First-principles data

When orthorhombic FeAl6 in #63 (r2SCAN-optimized geometry with lattice parameters b < a < c) is calculated with LAK, the Fermi velocity averaged over the Fermi surface is 5.00 ×10⁵ m/s.
When Ti-alloyed polar Pca2₁ ZrO2 with Ti on 12.5% of cation sites (relaxed lattice parameters and positions (zero stress), one Zr28Ti4O64 SQS, no configurational averaging) is calculated with LDA, the mean strain-clamped static permittivity, electronic plus ionic is 28.4, the clamped static relative permittivity along a (long axis) is 24.2, the κ along b (static, fixed strain) is 31.2 and the static dielectric constant along the polar c axis at fixed strain is 29.9.
We ran transition-state theory on r²SCAN+rVV10 on bis(ethylcyclopentadienyl)ruthenium adsorbed on a full inhibitor layer of pentanenitrile (bound by BuCN → C5H8N* + ½ H2; 2.5 per nm²) on bare ruthenium(0001) (at a gas pressure of 10 Pa, in a 1.57 nm² simulation cell) (remark: not checked against measurements; with estimated vibrations) and found that its log₁₀ of the equilibrium fractional surface coverage of the undissociated molecule at 250 °C, reactions excluded is -6.0.
When tricarbonyl(1,3-cyclohexadiene)ruthenium adsorbed on amorphous Al2O3 with 7.2 OH/nm² (surface cell area 1.11 nm²) is calculated with optB88-vdW//r²SCAN+rVV10 (remark: not checked against measurements; one patch of a glass that a learned potential made; the slab has a lower form), the energy of molecular adsorption, with negative values meaning bound is -1.08 eV.
We ran harmonic transition-state theory on RPBE//rev-vdW-DF2 on the reaction (MeCp)* + O* → cyclo[C(CH2)CHCHCHCH]* + OH* on Pt(111) (remark: the barrier may be too low, as DFT didn't follow the whole path) and found that its log10 of the forward rate constant in site⁻¹ s⁻¹ at 200 °C and unit coverages is 4.6, its log10 of the forward rate constant in site⁻¹ s⁻¹ at 300 °C and unit coverages is 6.0, its log10 of the forward rate constant in site⁻¹ s⁻¹ at 400 °C and unit coverages is 7.0 and its log10 of the site-normalized backward rate constant in s⁻¹ at unit coverages, 300 °C is 4.0.
We ran r²SCAN + T-matrix and Boltzmann transport on a substitutional Mo impurity at the B site (MoB) in zincblende BP in #216 (charge state -1, free-carrier scattering neglected, defect concentration 1 × 10²⁰ cm⁻³) (remark: this method missed its lab check on dopants that give free carriers) and found that its loss of lattice thermal conductivity (LTC) at room temperature is 71 % and its Δ(1/κ) at room temperature is 5.3 m K/kW.
When the reaction H* + H* → H2(g) (recombinative desorption) at neighbouring atoms of two dimers in one row (Si-H and Si-H) on otherwise clean Si(001)-2×1 with one Ge atom in the nearest like top site not bonded to the site (2.36 nm² supercell) is calculated with transition-state theory on RPBE//r²SCAN+rVV10 (remark: r2SCAN+rVV10 missed its lab check on barriers; a bare dimer is flat rather than buckled in some state), the log10 k (k in s⁻¹) at 400 °C is -1.0, the log10 k (k in s⁻¹) at 600 °C is 2.4, the log10 k (k in s⁻¹) at 800 °C is 4.6 and the log10 k (k in s⁻¹) at 1000 °C is 6.1.
When the reaction Zr* + 4 F* + TMEDA(g) → Zr vacancy + ZrF4(TMEDA)(g) (TMEDA = tetramethylethylenediamine) at a top Zr atom (originally bonded to 6 F) on (-111) crystal plane of beta-phase ZrF4, as a surface (1.80 nm² supercell) is calculated with rev-vdW-DF2//r²SCAN+rVV10 (remark: not checked against measurements), the overall reaction energy per atom removed is 0.26 eV.